First-principles data

Compound & Space group & Case & Theory & Remark & Result \\
\hline
β-Si3N4(0001) with 6.0 NH2 and 6.0 NH per nm² & - & band of the antisymmetric C-H stretch of CH3 bonded to Si (4 modes per cell) at the reacting site after the step N-H* + SiMe3(NMe2) → N-SiMe2(NMe2)* + CH4, 1.5 nm² cell & rev-vdW-DF2 & not checked against measurements; the product may have lower forms & infrared intensity per cell for polarization perpendicular to the surface 18 km/mol \\
hexagonal CaZnPb & P6$_3$/mmc, no. 194 & r2SCAN structure & r²SCAN with spin–orbit coupling + Boltzmann transport with a constant mean free path & not checked against measurements & three-axis average of the transverse orbital MR at a field-mean free path product of 100 T nm 3.1 %; three-axis average of the transverse orbital MR at a field-mean free path product of 1000 T nm 110 %; orbital magnetoresistance with field parallel to current (average of three axes, B times mean free path = 100 T nm) 0.64 %; orbital magnetoresistance with field parallel to current (average of three axes, B times mean free path = 1000 T nm) 10 % \\
a-SiO$_2$ slab with 4.1 surface OH per nm² & - & full inhibitor layer of chlorotrimethylsilane (bound by SiMe3Cl + H* → SiC3H9* + HCl), 1.45 nm² cell, 2.8 molecules per nm² & HSE06-D3(BJ)//r²SCAN+rVV10 & r2SCAN+rVV10 missed its lab check on layers' densities and losses; one patch of a glass that a learned potential made; the slab has a lower form; this layer may not form & average reaction energy per molecule -0.24 eV; reaction energy of putting back the most weakly held molecule 0.03 eV \\
tetragonal W$_2$N (ditungsten nitride) & I4$_1$/amd, no. 141 & vacancies created by randomly removing N atoms, 3.1 per 100 lattice sites, or 9% of the N sites, atoms at rest, averaged over directions & PBEsol + Kubo-Greenwood & not checked against measurements & ρ$_0$ 44.4 μΩ-cm; ratio of residual resistivity ρ$_0$ to defect content 14 μΩ cm per % of sites \\
4H-silicon carbide & - & O$_{i}$–Si$_{C}$, 4H polytype, charge +2, C1 symmetry, local vibrational mode: the highest of 5, mostly of atoms other than the defect's O and Si, in a phonon gap & r2SCAN & its lab check passed, but had no case like this & ω$_{harm}$ 721 cm⁻¹; harmonic frequency with the defect's ²⁸Si replaced by ³⁰Si 719 cm⁻¹; harmonic frequency with ¹³C replacing one ¹²C atom 2.32 Å from the defect's Si 714 cm⁻¹ \\
conversion of adsorbed MoF$_6$ and adsorbed boron into adsorbed MoF$_5$ and adsorbed BF on Mo(111) & - & - & harmonic transition-state theory on RPBE//rev-vdW-DF2 & the path may rise further; only an estimate, as no saddle converged & log10 of the forward rate constant in site⁻¹ s⁻¹ at 200 °C and unit coverages 4.4; log10 of the forward rate constant in site⁻¹ s⁻¹ at 300 °C and unit coverages 5.5; log10 of the forward rate constant in site⁻¹ s⁻¹ at 400 °C and unit coverages 6.3; common logarithm of the rate constant of the back reaction in s⁻¹ per site, at 300 °C and unit coverages -5.1 \\
a-InGaZnO$_4$ slab with 6.9 surface OH per nm² & - & reaction O-H* + Hf(NMe2)4 → O-Hf(NMe2)3* + HNMe2 (Hf(NMe2)4 = tetrakis(dimethylamido)hafnium) at a full inhibitor layer of aniline (bound by aniline + OH* → C6H6N* + H2O; 4.3 per nm²), 1.16 nm² cell, gas at 10 Pa & transition-state theory on r²SCAN+rVV10 & not checked against measurements; a higher saddle may lie on the way; may be too low, as electrons probably enter the slab's coarsely sampled conduction band; one patch of a glass that a learned potential made; the slab has a lower form; with estimated vibrations & log10 of the net rate per site in s⁻¹ at 150 °C, ignoring competing reactions -41.7; log10 of the net rate per site in s⁻¹ at 250 °C, ignoring competing reactions -34.8; log10 of the net rate per site in s⁻¹ at 350 °C, ignoring competing reactions -30.1 \\
Rh(CO) on the mixed aluminum/rhodium-terminated RhAl (110) surface & - & - & optB88-vdW//rev-vdW-DF2 & the same calculation in rev-vdW-DF2 missed its lab check & formation energy (reference phases: Rh(s), CH$_4$(g), H$_2$O(g), H$_2$(g)) 1.57 eV \\